Computed values

Task: estimate the r²SCAN on r²SCAN+rVV10 geometries result for a surface Ga atom (bonded to 3 N, and to Cl of the adsorbate; 0.1 Å below the adsorbate-free surface's top heavy atom) beside reacted SiH2Cl2 (split into ClH2Si (on Ga and N) and Cl (on Ga)) on bare GaN(10-10) (coverage 1.01 per nm²) (remark: other products may be lower).
Answer: ground-state partial charge on Ga from Bader analysis 1.58 e and Q_Bader of Ga (final state, incl. core-hole charge) 1.89 e

Q: What does PBEsol on r²SCAN geometries give for the Ni_Ta defect in hexagonal Si2 Ta1 (P6222, no. 180) (element-rich limits at μi = μi(pure element) or where a vacancy formation energy reaches zero, other compounds neglected) (remark: not checked against measurements)?
A: The solution energy of Ni under Ta-rich conditions, relative to bulk Ni is 2.17 eV and the solution energy of Ni under Si-rich conditions, relative to bulk Ni is 0.42 eV.

Q: What does ωB97X-D3(BJ) give for gaseous SnCp(OH)⁻ (doublet, rearranged, anion of: (cyclopentadienyl)(hydroxo)tin)?
A: The net atomic charge of tin in the Hirshfeld scheme is -0.03 e and the unpaired spin population on tin from Hirshfeld analysis is 0.84.

Task: estimate the r²SCAN with HSE06 band edges result for the Zn_i defect in c-BAs (dopant-favourable growth limit, μ_Zn − μ_Zn(elemental) = -0.67 eV) (remark: a lower state may be missing; not checked against measurements).
Answer: ΔEf(q = +2) with the Fermi energy at the VBM 4.48 eV, ΔEf(q = +1) with the Fermi energy at the VBM 5.69 eV, ΔEf(q = 0) with the Fermi energy at the VBM 7.34 eV and defect formation energy at mid-gap 6.31 eV

Task: estimate the transition-state theory on r²SCAN+rVV10 result for the reaction Si-H* + MoCl5 → Si-Cl* + MoHCl4 on α-cristobalite SiO2(101) with 4.9 Si-H per nm² (1.63 nm² cell, gas at 10 Pa) (remark: this method missed its lab check on sticking probabilities).
Answer: Arrhenius activation energy for reaction from the adsorbed state (250 °C) 0.78 eV, log10 of the prefactor of the reaction from the adsorbed state in s⁻¹ at 250 °C 11.9, log10(k/s⁻¹) from the adsorbed state at 250 °C 4.4, log10 of the reverse rate constant in s⁻¹ at 250 °C 1.7 and log10 of the reaction probability at 250 °C -9.0

Task: estimate the RPBE result for the Σ3 (33-1)/(1 1 13)[1-10] asymmetric tilt grain boundary in fcc Al (remark: not checked against measurements; a lower structure may exist; the cut leaves faces that lie above the crystal's plain ones).
Answer: work of separation per unit area 1.53 J m-2

Task: estimate the GGA-PBEsol result for B hopping between interstitial positions in β-Ga2O3 (C2/m, no. 12) (path: the lowest for long-range travel along one line, charge +3) (remark: a rival form or path lies close; not checked against measurements).
Answer: migration volume ΔVm = ∂Em/∂P 0.8 Å3, strain derivative of the migration barrier for biaxial strain in the (001) plane (tensile positive) -91 meV/% and strain derivative of the migration barrier for uniaxial stress along [100] (tensile strain positive) -54 meV/%

Task: estimate the DD-PBE0 + transition-state theory with r²SCAN prefactors result for H_i defect in amorphous In-Ga-Zn oxide, cation ratio In:Ga:Zn = 1:3:6 (sample-averaged) (remark: a learned potential made the glass; the activation energy is too high, to judge by measurements).
Answer: log₁₀(D / cm² s⁻¹) in charge state +1 at 100 °C -17.0, log₁₀(D / cm² s⁻¹) in charge state +1 at 200 °C -13.7, log₁₀(D / cm² s⁻¹) in charge state +1 at 300 °C -11.6 and log₁₀(D / cm² s⁻¹) in charge state +1 at 400 °C -10.1

Q: What does LAK on r²SCAN geometries give for an In atom (bonded to 6 O at 2.06 to 2.38 Å) in a-In–Ga–Zn–O with cation ratio In:Ga:Zn = 2:1:3 (melt-quench model no. 2, without defects) (remark: such values missed their lab check, which had only other elements; a learned potential made the glass; the sign means little, as η is near 1)?
A: The ¹¹⁵In quadrupole coupling C_Q (eQV_zz/h) is -291 MHz.

Task: estimate the ωB97M-V//PBE0-D3(BJ) result for the gas-phase reaction Al(acnac)3 → Al(acnac)2 + acnac (acnac: 4-methylamino-3-penten-2-onato) (remark: not checked against measurements; the program warned about an electronic state).
Answer: bond dissociation enthalpy, ΔH_298 438.1 kJ mol⁻¹, Gibbs energy change on reaction at 298 K and 1 bar 365 kJ mol⁻¹, Gibbs energy change on reaction at 500 K and 1 bar 315 kJ mol⁻¹ and Gibbs energy change on reaction at 700 K and 1 bar 266 kJ mol⁻¹

Task: estimate the transition-state theory on optB88-vdW//r²SCAN+rVV10 (no better than guessing on published processes) result for the initial uptake of triethylaluminium after the inhibitor aniline (100 Pa; a full layer wherever it stays) on bare W(110) versus amorphous Si3N4 with 4.3 NH2 and 4.3 NH per nm² (precursor at 10 Pa) (remark: r2SCAN+rVV10 missed its lab check on sticking probabilities; first steps on ideal surfaces, not a film's selectivity; one patch of a glass that a learned potential made; the slab has a lower form; this approach missed its lab check on selectivity; uptake on W(110) may be too high).
Answer: log10[uptake rate on W(110) / uptake rate on Si3N4] at 150 °C 0.0 and log10[uptake rate on W(110) / uptake rate on Si3N4] at 250 °C 0.1

Task: estimate the harmonic transition-state theory on RPBE//rev-vdW-DF2 result for CH3C(O)NCH2* + O* -> CH3C(O)NCH* + OH* on Rh (111).
Answer: log₁₀(k1/s⁻¹), forward step, per site with θ = 1 for each adsorbed reactant, T = 200 °C -0.9, log₁₀(k1/s⁻¹), forward step, per site with θ = 1 for each adsorbed reactant, T = 300 °C 1.6, log₁₀(k1/s⁻¹), forward step, per site with θ = 1 for each adsorbed reactant, T = 400 °C 3.4 and log10 of the reverse rate constant in s⁻¹ at 300 °C, per site at unit coverages 4.7

Task: estimate the LAK on r²SCAN geometries result for a Zn atom (bonded to 4 O at 1.94 to 2.10 Å) in amorphous In-Ga-Zn oxide (In:Ga:Zn = 3:1:2) (defect-free, quenched sample 4) (remark: such values missed their lab check; a learned potential made the glass).
Answer: ⁶⁷Zn NQCC (C_Q) 16.4 MHz

Task: estimate the rev-vdW-DF2 result for CH3OH adsorbed on Al-terminated γ-TiAl(110) (remark: this method missed its lab check on binding energies).
Answer: harmonic Gibbs free energy of adsorption at 10 Pa and 200 °C 0.45 eV, harmonic Gibbs free energy of adsorption at 10 Pa and 300 °C 0.68 eV and harmonic Gibbs free energy of adsorption at 10 Pa and 400 °C 0.91 eV

Q: What does r²SCAN+rVV10 in VASP give for TMA adsorbed on Ge(100)-(2×1) with one Cl on each dimer atom (undissociated, 0.78 molecules/nm²) (remark: not checked against measurements; counts from the monomer, though the vapour can be largely dimers; at best metastable, as a reacted form is lower in r2SCAN+rVV10)?
A: The ΔE_ads (negative means binding) is -0.40 eV.

Q: What does RPBE//rev-vdW-DF2 give for SiH2Cl2* → SiHCl2* + H* on Cu(111) (remark: the reactant is unbound in this method, so this means little)?
A: The barrier height from the adsorbed reactant to the transition state is 0.05 eV.

Q: What does ωB97M-V//ωB97X-D3(BJ) give for Co⁺ formation with allyl radical loss by electron impact in the gas phase (e + Co(C3H5) → Co⁺ + C3H5 + 2e) (remark: not checked against measurements)?
A: The thermochemical threshold Eth(0 K) is 9.21 eV.

Task: estimate the r²SCAN result for an In atom (bonded to 5 O; 3.91 Å from the defect) at an O vacancy (charge +2; the missing O was bonded to 1 Ga and 2 Zn; nearest metals Zn at 2.6 Å, Zn at 2.8 Å, Zn at 2.9 Å, Ga at 2.9 Å and Ga at 3.5 Å) in amorphous InGaZnO4 (remark: such values missed their lab check, which had only other elements; a learned potential made the glass; the sign means little, as η is near 1).
Answer: ¹¹⁵In quadrupole coupling C_Q (eQV_zz/h) -251 MHz and EFG asymmetry parameter η 0.95

Q: What does r²SCAN+rVV10 give for the band of the bend of SiH bonded to three Si (4 modes per cell) at the reacting site after the step Cl* + H* → HCl(g) (at two bonded surface atoms (Ge-Cl and Ge-H)) on otherwise H-covered Si(110) (1.3 nm² cell) (remark: the product may have lower forms)?
A: The harmonic vibrational frequency of the band's lowest mode is 618 cm-1 and the position of the band's highest-lying mode in the harmonic approximation is 635 cm-1.

Task: estimate the HISS result for a Si dangling bond with three C neighbors and an added H atom near the 4H-SiC(11-20)/SiO2 interface (0.8 Å on the 4H-SiC side of interface 2) (remark: one site in one model; a lower structure may be missing; the same calculation in HSE06 missed its lab check).
Answer: H binding energy at fixed charge state q = 0 (free-atom reference, positive = bound) 3.76 eV, binding energy of H relative to the gas-phase atom (Fermi energy at the valence-band maximum of 4H-SiC, positive if favourable) 1.77 eV, H binding energy Eb (free-atom reference, positive if bound, EF at 4H-SiC midgap) 3.61 eV and H binding energy relative to the gas-phase atom (positive when bound, electron chemical potential at the 4H-SiC CBM) 3.51 eV

Task: estimate the DD-RSH-CAM result for Be on C's site in 3C-SiC (F-43m) (remark: a further charge may be stable).
Answer: highest stable charge q 4 e and lowest stable defect charge state -1 e

Task: estimate the r²SCAN with HSE06 band edges result for the B_O defect in cubic Dy2 O3 (Ia-3, no. 206) (μi = μi(pure element) for every species) (remark: the guest's 4f shell is frozen; not checked against measurements).
Answer: defect formation energy at mid-gap 5.73 eV and preferred defect charge q with the electron chemical potential at mid-gap 3 e

Q: What does a collision-limit estimate on CCSD(T)//PBE0-D3(BJ) give for the gas-phase reaction WF → W + F (remark: not checked against measurements; a ground state's spin is unsure)?
A: The upper bound on log10(k∞/s⁻¹) at 200 °C is -41.7, the upper bound on log10(k∞/s⁻¹) at 300 °C is -31.8 and the upper bound on log10(k∞/s⁻¹) at 400 °C is -24.9.

Task: estimate the PBE0-D3(BJ)//ωB97X-D3(BJ) result for the gas-phase dissociative electron attachment e⁻ + GaMe2Et → GaMe2⁻ + C2H5 (remark: not checked against measurements).
Answer: thermochemical threshold Eth(0 K) 2.00 eV

Task: estimate the RPBE//rev-vdW-DF2 result for the reaction CCCCC* → CCC* + C2* on Ru(0001) (remark: not checked against measurements).
Answer: reaction energy for separately adsorbed reactants and products -0.16 eV

Q: What does r²SCAN + transition-state theory give for H interstitial in amorphous Ga-Zn-O (Ga:Zn = 1:1) (S2 (162-atom structural model)) (remark: a learned potential made the glass; the activation energy is too high, to judge by measurements)?
A: The diffusion activation energy of the defect (charge state +1, 100–400 °C) is 1.10 eV and the log D0 (base 10, D0 in cm²/s) from the Arrhenius relation D = D0 exp(-Ea/kT), q = +1, 100 to 400 °C is -1.2.

Q: What does r²SCAN-D4//ωB97X-D3(BJ) give for the gas-phase DI channel e⁻ + SiCl2(PH3) → 2e⁻ + SiCl(PH3)⁺ + Cl (remark: not checked against measurements)?
A: The thermochemical threshold Eth(0 K) is 10.85 eV.

Task: estimate the LAK on r²SCAN geometries result for an O atom (bonded to 1 In, 1 Ga and 2 Zn at 1.87 to 2.33 Å) in amorphous In-Ga-Zn oxide (In:Ga:Zn = 2:2:1) (defect-free, quenched sample 6) (remark: such values missed their lab check; a learned potential made the glass).
Answer: ¹⁷O NMR quadrupolar coupling parameter C_Q 3.81 MHz

Task: estimate the PBE0-D3(BJ) on r²SCAN+rVV10 geometries result for one Kr atom in a-Si2N2O (remark: not checked against measurements; a learned potential made the glass; in some cells counted from a lower form of the glass).
Answer: median diffusion barrier over 5 cells (highest point on the lowest-barrier path through the glass, relative to the lowest-energy site) 5.44 eV

Q: What does PBE0-D3(BJ)//ωB97X-D3(BJ) give for gaseous PBr2 (name: phosphorus dibromide) (remark: not checked against measurements)?
A: The VIE is 8.62 eV, the adiabatic ionization potential is 8.49 eV, the electron affinity (vertical) is 1.50 eV, the EA (adiabatic) is 1.69 eV and the VDE of the anion is 1.82 eV.

Task: estimate the r²SCAN on HSE06 geometries result for a H_i-H_i pair in monoclinic HfO2 (charge +1, spin 1/2, about C1 symmetry, nucleus: Hf with 7 O at 2.05 to 2.24 Å, 3.33 Å from the atom with the most spin) (remark: hardly checked against measurements for such a metal; this charge is never the stable one; the orbital term is left out, and may be large; the isotropic part lacks core polarization).
Answer: ¹⁷⁷Hf Fermi contact hyperfine interaction 11.6 MHz and axial hyperfine constant b of hafnium-177 with A∥ = a + 2b -0.82 MHz

Q: What does PW6B95-D3(BJ)//ωB97X-D3(BJ) give for the gas-phase reaction Hf(MeCp)2(CH3)2 + cyclo[OSiH2OSiH2] → Hf(OSiH2OSiH2CH3)(MeCp)2(CH3) (second reactant: a molecular model of a siloxane ring of two Si; surface modeled: silica) (remark: not checked against measurements)?
A: The 298 K reaction enthalpy is -222.2 kJ mol⁻¹.